manganese diboride (MnB2) (P6/mmm) (+2.4% uniaxial strain along [0001], other dimensions held) was studied in PBEsol, where its calculated bandgap energy equals 0.00 eV. As measured, unstrained MnB2 (P6/mmm) has a band gap of 0 eV (a metal, no gap).